When the (031) facet of Nb$_3$C (space group Pmmn) is calculated with DFT (r2SCAN), the work function is 3.82 eV. We ran DFT (r2SCAN) on the (010) facet of SrPdIn$_2$ (space group Cmcm) and found that its work function is 2.62 eV. When the (101) facet of Pr$_2$Rh$_2$Cu (space group C2/c) is calculated with DFT (r2SCAN), the work function is 3.22 eV. When the (001) facet of ordered PdIn$_{0.5}$Al$_{0.5}$ (space group P4/mmm) is calculated with DFT (r2SCAN), the work function is 3.81 eV.